First-principles data

ωB97M-V/C-PCM//B3LYP-D4 run on aqueous oxidation of the Si-H bond of Si-H on the dimer of a nine-atom cage cut from Si(100) and capped with H (a cluster model of silicon) by peracetic acid with HF, 3 further explicit waters, etchant at 1 mol/L, its parts already together, an alternative to the lowest path found, multistep oxidation (remark: this method missed its lab check) finished: effective activation Gibbs energy at 25 °C (maximum rise above the lowest preceding minimum, reactants included) = 146.1 kJ/mol
ωB97M-V/C-PCM//B3LYP-D4 run on aqueous cleavage of the Si-O bond of Si(C(CH3)3)(CH3)2-OSiH3 (a cluster model of a silylated oxide or low-k film) by HF2⁻, 3 further explicit waters, etchant at 1 mol/L, direct path with no adduct (remark: this method missed its lab check) finished: effective activation Gibbs energy at 25 °C (maximum rise above the lowest preceding minimum, reactants included) = 113.2 kJ/mol, log10 of the per-bond transition state theory rate in s⁻¹ at 25 °C in 1 M etchant = -7.0
r2SCAN-D4/SMD//B3LYP-D4 run on H2O2/HF oxidation of the Si-Si bond in SiH(OSiH3)(SiH3)-SiH3, a cluster model of the native oxide on silicon, in water, 3 further explicit waters, etchant at 1 mol/L, its parts already together, an alternative to the lowest path found, one-step oxidation (remark: this method missed its lab check) finished: effective activation Gibbs energy at 25 °C (maximum rise above the lowest preceding minimum, reactants included) = 60.3 kJ/mol
PBE0-D3(BJ)/SMD//B3LYP-D4 run on reaction of H3PO4 with Si(OH)3–OSi(OH)3 (model compound for SiO2) that cleaves the Si–O linkage in aqueous solution, 3 further explicit waters, etchant at 1 mol/L, a second alternative to the lowest path found, associative path (remark: this method missed its lab check) finished: effective activation Gibbs energy at 25 °C (maximum rise above the lowest preceding minimum, reactants included) = 76.4 kJ/mol
LC-ωPBE-D3(BJ)/SMD//B3LYP-D4 run on the aqueous cleavage of the Ge-Ge bond of Ge(GeH3)3-GeH3 (a cluster model of germanium) by water (helped by H3PO4), 3 further explicit waters, etchant at 1 mol/L, direct path with no adduct (remark: this method missed its lab check; ωB97M-V's barriers for Ge and SiGe are far above those from measured etch rates) finished: effective activation Gibbs energy at 25 °C (maximum rise above the lowest preceding minimum, reactants included) = 189.7 kJ/mol, log10 of the per-bond transition state theory rate in s⁻¹ at 25 °C in 1 M etchant = -20.4
ωB97M-V/C-PCM//B3LYP-D4 run on oxidative attack of HO2⁻ on the Si–Si bond of the SiH(SiH3)2–SiH3 cluster model of Si in water, no further explicit waters, etchant at 1 mol/L, multistep oxidation (remark: this method missed its lab check; with so few waters the barrier may be far off) finished: effective activation Gibbs energy at 25 °C (maximum rise above the lowest preceding minimum, reactants included) = 28.8 kJ/mol, log10 of the per-bond transition state theory rate in s⁻¹ at 25 °C in 1 M etchant = 7.7
ωB97M-V/C-PCM//B3LYP-D4 run on aqueous oxidation of the Si-H bond of SiH-H on an edge of a ten-atom cage cut from silicon and capped with H, as on a (100) face (a cluster model of silicon) by ClO⁻, 3 further explicit waters, etchant at 1 mol/L, multistep oxidation (remark: this method missed its lab check; only the oxidant's O transfer was searched, and its Cl transfer may be much faster) finished: effective activation Gibbs energy at 25 °C (maximum rise above the lowest preceding minimum, reactants included) = 88.8 kJ/mol, log10 of the per-bond transition state theory rate in s⁻¹ at 25 °C in 1 M etchant = -2.8
ωB97M-V/C-PCM//B3LYP-D4 run on Ti–O scission reaction between HF and a water-solvated titanium silicate cluster (Ti(OH)3-OSi(OH)3), 3 further explicit waters, etchant at 1 mol/L, a path on which the metal first binds the new group (remark: this method missed its lab check; the metal has fewer neighbors than in many solids, so may react far more easily than its film; the metal may hold too few waters; ωB97M-V's barriers on metals are below measured ones; forms with a further bridge, which can be much lower, were left out) finished: effective activation Gibbs energy at 25 °C (maximum rise above the lowest preceding minimum, reactants included) = 56.7 kJ/mol, log10 of the per-bond transition state theory rate in s⁻¹ at 25 °C in 1 M etchant = 2.9
LC-ωPBE-D3(BJ)/SMD//B3LYP-D4 run on aqueous oxidation of the Ge-Si bond in GeH(SiH3)2-SiH3, a cluster model of SiGe, by peracetic acid with HF, 3 further explicit waters, etchant at 1 mol/L, its parts already together, one-step oxidation (remark: this method missed its lab check; ωB97M-V's barriers for Ge and SiGe are far above those from measured etch rates) finished: effective activation Gibbs energy at 25 °C (maximum rise above the lowest preceding minimum, reactants included) = 132.6 kJ/mol, log10 of the Eyring rate constant per bond (s⁻¹) at 25 °C and 1 M preassociated etchant = -10.4
PBE0-D3(BJ)/SMD//B3LYP-D4 run on aqueous reaction of the HF2⁻ ion with SnF3-NHSn(OH)3 (a model cluster for the oxidised surface of tin nitride) that breaks the Sn–N bond, 3 further explicit waters, etchant at 1 mol/L, a path on which the metal first binds the new group (remark: this method missed its lab check; the metal has fewer neighbors than in many solids, so may react far more easily than its film; the metal may hold too few waters; ωB97M-V's barriers on metals are below measured ones; forms with a further bridge, which can be much lower, were left out) finished: effective activation Gibbs energy at 25 °C (maximum rise above the lowest preceding minimum, reactants included) = 117.9 kJ/mol, log10 of the per-bond transition state theory rate in s⁻¹ at 25 °C in 1 M etchant = -7.9
r2SCAN-D4/SMD//B3LYP-D4 run on breaking of the Si-O bond in a cluster model of SiO2, Si(OH)2F-OSi(OH)3, on reaction with HF2⁻ in the aqueous phase, no further explicit waters, etchant at 1 mol/L, associative path (remark: this method missed its lab check; with so few waters the barrier may be far off) finished: effective activation Gibbs energy at 25 °C (maximum rise above the lowest preceding minimum, reactants included) = 37.3 kJ/mol, log10 of the per-bond transition state theory rate in s⁻¹ at 25 °C in 1 M etchant = 6.3
LC-ωPBE-D3(BJ)/SMD//B3LYP-D4 run on wet-chemical oxidation of the Ge-Ge bond in the germanium model cluster GeH2(OH)-GeH3 by aqueous H2O2 containing F⁻, 3 further explicit waters, etchant at 1 mol/L, its parts already together, one-step oxidation (remark: this method missed its lab check; ωB97M-V's barriers for Ge and SiGe are far above those from measured etch rates) finished: effective activation Gibbs energy at 25 °C (maximum rise above the lowest preceding minimum, reactants included) = 156.3 kJ/mol, log10 of the Eyring rate constant per bond (s⁻¹) at 25 °C and 1 M preassociated etchant = -14.6
ωB97M-V/C-PCM//B3LYP-D4 run on Si–Si acid hydrolysis of Si(SiH3)2F-SiH3 (silicon cluster model, aqueous, with H3O⁺), 3 further explicit waters, etchant at 1 mol/L, associative path (remark: this method missed its lab check; probably too high, as the hydronium must stay beside the bond) finished: effective activation Gibbs energy at 25 °C (maximum rise above the lowest preceding minimum, reactants included) = 198.3 kJ/mol, log10 of the per-bond transition state theory rate in s⁻¹ at 25 °C in 1 M etchant = -22.0
r2SCAN-D4/SMD//B3LYP-D4 run on the aqueous cleavage of the Ge-H bond of GeH(SiH3)2-H (a cluster model of SiGe) by water (helped by H3PO4), 3 further explicit waters, etchant at 1 mol/L, direct path with no adduct (remark: this method missed its lab check; ωB97M-V's barriers for Ge and SiGe are far above those from measured etch rates) finished: effective activation Gibbs energy at 25 °C (maximum rise above the lowest preceding minimum, reactants included) = 139.3 kJ/mol, log10 of the per-bond transition state theory rate in s⁻¹ at 25 °C in 1 M etchant = -11.6
PBE0-D3(BJ)/SMD//B3LYP-D4 run on the aqueous cleavage of the Ti-O bond of Ti(OH)3-OTi(OH)3 (a cluster model of TiO2) by NH2OH (by its O), 3 further explicit waters, etchant at 1 mol/L, a path on which the metal first binds the new group (remark: this method missed its lab check; the metal has fewer neighbors than in many solids, so may react far more easily than its film; the metal may hold too few waters; ωB97M-V's barriers on metals are below measured ones; forms with a further bridge, which can be much lower, were left out) finished: effective activation Gibbs energy at 25 °C (maximum rise above the lowest preceding minimum, reactants included) = 46.5 kJ/mol, log10 of the per-bond transition state theory rate in s⁻¹ at 25 °C in 1 M etchant = 4.6
r2SCAN-D4/SMD//B3LYP-D4 run on aqueous cleavage of the Si-C bond of Si(OH)F2-CH2SiH3 (a cluster model of SiC or SiCO) by HF with H3O⁺, 3 further explicit waters, etchant at 1 mol/L, its parts already together, associative path (remark: this method missed its lab check) finished: effective activation Gibbs energy at 25 °C (maximum rise above the lowest preceding minimum, reactants included) = 135.0 kJ/mol, log10 of the Eyring rate constant per bond (s⁻¹) at 25 °C and 1 M preassociated etchant = -10.9